First-principles data

Q: What does r2SCAN+rVV10 give for the reaction Si(OH)(OtBu)3 → C12H27O4Si* + H* (by C-H scission; Si(OH)(OtBu)3 = tris(tert-butoxy)(hydroxy)silane) on bare Cu(111) slab (1.48 nm² surface unit cell) (remark: this method missed its lab check on barriers)?
A: The activation barrier (from the adsorbed state) is 1.44 eV and the transition-state energy (relative to the separated reactants) is 0.14 eV.

Task: estimate the rev-vdW-DF2//r2SCAN+rVV10 result for the reaction O-[C5H13O2Si]* + MoCl5 → O-MoCl4* + [C5H13O2Si]Cl* at a full inhibitor layer of trimethoxy(propyl)silane (bound by Si(nPr)(OMe)3 + H* → SiC5H13O2* + CH4O; 2.3 per nm²), less one molecule per cell, on hydroxylated monoclinic ZrO2(-111), with 4.5 bridging OH per nm² (1.33 nm² cell) (remark: not checked against measurements; an unconfirmed saddle; other bonds change too).
Answer: transition-state energy (relative to the separated reactants) -0.55 eV and activation barrier (from the adsorbed state) 0.73 eV